| compound | space group | method | average volume of lanthanum atoms by Bader partitioning [Å3] | average volume of antimony atoms by Bader partitioning [Å3] | average volume of oxygen atoms by Bader partitioning [Å3] |
|---|---|---|---|---|---|
| La4Sb2O | I4/mmm | r2SCAN+rVV10 | 25.3 | 43.5 | 13.0 |